First-principles data

added Ru atom in a-InGaZnO4, charge +4, Fermi level at mid-gap, mean over cells' lowest sites / HSE06 on r2SCAN geometries (remark: not checked against measurements; a learned potential made the glass) / solution energy relative to an isolated Ru atom: -7.35 eV
gaseous HfCl4(NMe3), name: tetrachloro(trimethylamine)hafnium / ωB97M-V//ωB97X-D3(BJ) / ΔE for relaxation of the cation from the neutral geometry to a weakly bound fragment complex: -2.11 eV / change in anion energy upon geometry optimization from the neutral structure: -0.38 eV
hexagonal Ti (space group P63/mmc), W diffusion via vacancies, on Ti's site, paired with a vacancy of Ti / r2SCAN / local magnetic moment on W in the most stable configuration: 0.0 μB / relaxation volume in the lowest-energy state: -9.1 Å^3 / d_min(W-Ti) in the lowest-energy configuration: 2.80 angstrom
[Ni(H2O)6]³⁺ dissolved in water, octahedral, doublet / B3LYP-D4/C-PCM with no outer waters / O–H distance for the bond involving the most positive hydrogen atom: 0.979 angstrom / E_ZPE: 407.7 kJ/mol / number of atoms coordinated to Ni: 6
nitrogen substituting for oxygen in amorphous indium zinc oxide with In:Zn = 1:5 / DD-PBE0 (remark: a learned potential made the glass; not checked against measurements, and a related check on crystals missed; the sites that gave a value needn't be typical) / O vacancy filling energy standard deviation across sites (½N2 as the source, initial charge 0, final charge -1, Fermi energy at the CBM): 0.39 eV / O vacancy filling energy standard deviation across sites (½N2 as the source, initial charge +2, final charge -1, Fermi energy at the CBM): 0.72 eV
K adatom on a freestanding 2H-MoS2 monolayer / HSE06 (remark: a carrier spreads over the cell; such sites, shapes and spins missed their lab check) / total magnetic moment (spin only) in charge state 0: 1 μB / nearest-neighbour K–S distance in charge state 0: 3.13 angstrom / height of potassium above the surface atomic plane of the 2D layer (charge state 0): 2.51 angstrom / Bader charge of the K atom in charge state 0: 0.91 e
MgO, F substituting for O, charge +1, no free-carrier scattering, 1e20 defects/cm³ / r2SCAN + T-matrix and Boltzmann transport (remark: this method missed its lab check on dopants that give free carriers; the defect's scattering is probably a little low) / reduction in lattice thermal conductivity at 300 K: 8.4 % / 1/κ_defective − 1/κ_pristine at 300 K: 1.7 m K/kW
Mo(110), with half a layer of O in threefold hollows (2×1), N atom (bonded to N, and to 2 Mo of the surface) of intact adsorbed N2O, coverage 0.89 per nm² / PBEsol ΔSCF on r2SCAN+rVV10 geometries (remark: not checked against measurements; at best metastable, as a reacted form is lower) / N 1s core-level shift (CLS) in binding energy from N bonded to N in the free N2O molecule, after addition of the adsorbate-free work function: -5.83 eV
vacuum-separated Hf0.5Zr0.5O2 (101) slab containing 7 cation planes and constructed from the non-centrosymmetric orthorhombic structure (space group Pca2_1), polar axis c, Hf and Zr in alternate planes, bare / HSE06 on r2SCAN+rVV10 geometries (remark: not checked against measurements; the k-mesh can miss a band edge) / EA (bulk band edge, positive polar face): 0.67 eV / EA (bulk band edge, negative polar face): 2.71 eV
gas-phase ion-pair formation e⁻ + nPr → C3H6⁺ + H⁻ + e⁻, parent molecule: propyl radical / ωB97M-V//ωB97X-D3(BJ) (remark: not checked against measurements) / thermochemical threshold E_th(0 K): 10.07 eV
rutile SnO2 (space group P42/mnm), Al substituting for Sn, charge 0, spin 1/2, about C2v symmetry, nucleus: Sn with 6 O at 2.06 to 2.09 Å, 4.14 Å from the atom with the most spin, mean of 4 alike / HSE06 (remark: the isotropic part lacks core polarization) / ¹¹⁹Sn isotropic hyperfine parameter: 11.7 MHz / A_dip(¹¹⁹Sn) (A∥ = A_iso + 2A_dip): -0.39 MHz
non-crystalline In–Ga–Zn oxide with [In]:[Ga]:[Zn] = 5:1:6, O atom (neighbours Zn at 1.95 Å (which has 4 O), In at 2.14 Å (5 O), In at 2.14 Å (4 O); 2.79 Å from the defect) at an O vacancy holding one H (charge 0; as H on metal; the missing O was bonded to 3 In and 1 Zn; nearest metals Zn at 1.9 Å, In at 2.5 Å, Zn at 2.6 Å, In at 2.6 Å and In at 2.8 Å) / LAK on r2SCAN geometries (remark: not checked against measurements; a learned potential made the glass; the structure isn't a minimum in HSE06; it may ionize in a larger cell; this form is never the stable one in HSE06) / oxygen-17 isotropic hyperfine coupling (HFC): -54.3 MHz / ¹⁷O hyperfine tensor eigenvalue closest to zero: -41.7 MHz / ¹⁷O hyperfine tensor eigenvalue of second-largest magnitude: -42.2 MHz / principal ¹⁷O hyperfine coupling constant of largest magnitude: -79.0 MHz
[B(C3H2O4)(OH)2]⁻(aq), tetrahedral, singlet, ligand bound by 2 carboxyl O; ligand, in any protonation state: malonate / ωB97M-V/SMD//B3LYP-D4 with no outer waters / Wiberg bond order, B–carboxyl O (minimum): 0.63 / B–O(ligand carboxyl) Wiberg bond order (max.): 0.65 / lowest B–OH Wiberg bond index: 0.85 / highest WBI among the B–OH bonds: 0.86
polar orthorhombic (Pca21) ZrO2 with Gd on 6.25% of the cation sites and compensating vacancies on 1.56% of the O sites, (001) film at -2% biaxial strain, one quasi-random Zr30Gd2O63 cell, single domain, axis 1 the long one and 3 along the polarization as counted from fluorite / r2SCAN+rVV10 (remark: not checked against measurements; functionals disagree widely) / e33: -0.09 C/m2
monoclinic HfO2, N interstitial, net spin 0 μB at charge +3 and 1 μB at charge +2 / DD-r2SCAN (remark: such values missed their lab check) / luminescence band width at 0 K for capture of an electron by the defect with charge +3: 0.62 eV
corundum (Al2O3), N substituting for O neighboring N substituting for O, charge +2, C1 symmetry, local vibrational mode: the only one, mainly a stretch of N-N / r2SCAN (remark: its lab check passed, but had no case like this) / harmonic wavenumber: 1350 cm^-1 / harmonic vibrational wavenumber after double ¹⁴N → ¹⁵N substitution of the defect's two N atoms: 1305 cm^-1
alpha-quartz SiO2 (space group P3221), Al substituting for Si neighboring a F interstitial, charge +1, spin 1/2, about C1 symmetry, nucleus: Al with 4 O at 1.66 to 1.86 Å, part of the defect, 1.74 Å from the atom with the most spin / HSE06 (remark: a lower, rearranged state exists; HSE06, which gave the structure, may spread the hole too far; the isotropic part lacks core polarization) / principal ²⁷Al hyperfine coupling of smallest magnitude: -35.3 MHz / principal ²⁷Al hyperfine coupling of second-largest magnitude: -38.1 MHz / largest-magnitude principal value of the ²⁷Al hyperfine tensor: -38.9 MHz
MFM capacitor at V = 0 (film: Pca21 ZrO2 (001), both electrodes: Zr (0001)), 8 cation planes thick, hcp Zr strained to fit the film, abrupt single-domain model, polarization counted from cubic fluorite, planes counted from the interface that the polarization points away from / r2SCAN+rVV10 (remark: not checked against measurements; the electrode is strained by up to 6.2%; an electrode reconstructed) / cation–anion polar displacement along the film normal in cation plane 2: 0.29 angstrom / cation–anion polar displacement along the film normal in cation plane 3: 0.29 angstrom / cation–anion polar displacement along the film normal in cation plane 4: 0.29 angstrom / cation–anion polar displacement along the film normal in cation plane 5: 0.28 angstrom / cation–anion polar displacement along the film normal in cation plane 6: 0.28 angstrom / cation–anion polar displacement along the film normal in cation plane 7: 0.19 angstrom
hexagonal MoP (space group P-6m2), freestanding nanowire (growth direction [2-1-10], diameter 0.95 nm), 16 atoms per repeat, as Mo8P8 / r2SCAN (remark: magnetic here, unlike the bulk, perhaps spuriously) / density of states at the Fermi level: 0.483 states/(eV atom)
cubic Ge (space group Fd-3m), fluorine interstitial at the 90° Shockley partial, Burgers vector 1/6⟨112⟩, line along ⟨110⟩, glide plane (111), core structure: glide set, with the double-period reconstruction, one defect per 16.1 Å of line / HSE06 on r2SCAN geometries (remark: not checked against measurements; an electronic state is unsure) / lowest-formation-energy charge state in the dislocation core, E_F at midgap: -1 e / most stable charge state in the bulk with the Fermi level at mid-gap: -1 e / +1/-1 charge-state transition energy at the dislocation core, referenced to the bulk valence band edge: 0.24 eV / +1/-1 charge-state transition energy in the bulk crystal, away from the dislocation, referenced to the bulk valence band edge: 0.14 eV
amorphous Si2N2O (1.7 NH2/nm², 3.4 OH/nm², 3.4 NH/nm²), reaction O-H* + MoO2Cl2 → O-MoO2Cl* + HCl at a full inhibitor layer of (dimethylamino)trimethylsilane (bound by SiMe3(NMe2) + H* → SiC3H9* + C2H7N; 2.5 per nm²), 1.18 nm² cell, gas at 10 Pa / transition-state theory on optB88-vdW//r2SCAN+rVV10 (remark: not checked against measurements; its edge-sharing tetrahedra may be unusually reactive; one patch of a glass that a learned potential made; the slab has a lower form; with estimated vibrations) / Arrhenius activation energy for reaction from the adsorbed state (400 °C): 1.33 eV / log10 of the forward rate constant from the adsorbed state (s⁻¹) at 400 °C: 1.1 / log10(k_rev/s⁻¹) at 400 °C: 11.9 / log10 of the reactive uptake coefficient at 400 °C: -12.3
gaseous TeBr3, name: tellurium tribromide / binary-encounter-Bethe (BEB) theory on Hartree-Fock orbitals with an ωB97M-V threshold (remark: not checked against measurements) / peak total electron-impact ionisation cross-section: 16.3 Å² / electron ionization (EI) cross-section peak energy: 60 eV
adlayer of TiCp on Si-terminated C54-TiSi2(111), 1.36 nm² cell / rev-vdW-DF2 / electron work function at a surface coverage of 2.9 nm⁻²: 4.15 eV / q_Bader per adsorbate (average, 2.9 nm⁻²): 0.72 e / electron work function at a surface coverage of 4.4 nm⁻²: 3.67 eV / q_Bader per adsorbate (average, 4.4 nm⁻²): 0.63 e
β-Si3N4, B substituting for Si neighboring B substituting for Si, charge -1, spin 1/2, about Cs symmetry, nucleus: N with 2 B at 1.71 to 1.73 Å and 1 Si at 1.81 Å, with the most spin / HSE06 / ¹⁴N Fermi contact hyperfine constant: 37.2 MHz / dipolar hyperfine coupling T of ¹⁴N (A∥ = A_iso + 2T): 39.9 MHz / quadrupolar coupling constant C_Q for nitrogen-14: 3.46 MHz / electric field gradient asymmetry parameter: 0.05 / net spin within the atom's Voronoi cell: 0.822 electrons / PAW-sphere s spin population of the atom: 0.024 electrons